At the PET-OMat-S (machine-learned potential) level, the Ti-Ir-Zn compound Ti4IrZn3 [P4/mmm, #123] shows a B0 of 132 GPa. According to DFT (PBEsol), TlAg2InCl6 (thallium silver indium chloride) [R-3, #148] has a B0 of 18 GPa. At the HSE06 hybrid DFT level, Sr2PtAu [P4/mmm] shows a B0 of 45 GPa. According to DFT (PBEsol), MoNiAu2 [P4mm] has a B0 of 210 GPa. According to DFT (PBEsol), CaInAlTe4 (calcium indium aluminum telluride) [P4/nbm, #125] has a B0 of 28 GPa. According to PBE0, KNaMg2As2 (potassium sodium magnesium arsenide) [P4mm, #99] has a B0 of 31 GPa. At the DFT (PBEsol) level, CaMg2PAs [P3m1, #156] shows a B0 of 56 GPa. According to PET-OMAD-S (machine-learned potential), Li2ScO2F [P-3m1, #164] has a B0 of 96 GPa. At the HSE06 hybrid DFT level, the Sc-Rh-Ga compound ScRhGa [P-6m2, #187] shows a B0 of 132 GPa. According to PET-OMAD-S (machine-learned potential), the Ti-Ag-Al compound TiAgAl [Immm, #71] has a B0 of 110 GPa. According to MACE-MPA-0 (machine-learned potential), the Rh-Cu compound RhCu [Pm-3m, #221] has a B0 of 161 GPa. According to DFT (PBEsol), CsRbBi2F8 (cesium rubidium bismuth fluoride) [C2, #5] has a B0 of 46 GPa. At the DFT (PBEsol) level, the Ta-W-Mo compound Ta4W2Mo3 [P-3m1, #164] shows a B0 of 258 GPa. At the r2SCAN meta-GGA level, BaSrAlTaO6 [F-43m, #216] shows a B0 of 184 GPa. At the DFT (PBEsol) level, Na3PS3 [R3m] shows a B0 of 23 GPa. According to PET-OMat-S (machine-learned potential), MgCdZn2Se4 [Pmm2] has a B0 of 49 GPa. At the MACE-MPA-0 (machine-learned potential) level, NiMgZn5 [P4/mmm] shows a B0 of 60 GPa. At the HSE06 hybrid DFT level, Ti2NbSi2 (titanium niobium silicide) [P4/mbm, #127] shows a B0 of 175 GPa. At the DFT (PBEsol) level, antifluorite Li2O shows a B0 of 83 GPa. As measured, it has a bulk modulus of 90 GPa (anti-fluorite). At the DFT (PBEsol) level, Zr2Ti3WC6 (zirconium titanium tungsten carbide) [P4/mmm, #123] shows a B0 of 269 GPa. At the PET-OMAD-S (machine-learned potential) level, Ta3AlB8 [P6/mmm] shows a B0 of 235 GPa. At the PET-OMat-S (machine-learned potential) level, Ca2LaS3 [P-3m1] shows a B0 of 62 GPa. At the r2SCAN meta-GGA level, InTe [Fm-3m] shows a B0 of 46 GPa. Experiment gives it a bulk modulus of 69.7 GPa (6-coordinate). At the MACE-MPA-0 (machine-learned potential) level, BaSrCa2O2Te2 [P3m1] shows a B0 of 35 GPa.